complex of one oxygen vacancy and 2 hydrogen atoms near the interface of amorphous HfO2 on single-layer WS2, z = 1.1 Å into amorphous HfO2, with z = 0 at interface 1 by TASK (remark: one site in one model; one charge is only metastable; the same calculation in HSE06 missed its lab check) → ε(+2/+1) − E_VBM (monolayer WS2) 3.58 eV, ε(+2/0) − E_VBM (monolayer WS2) 2.27 eV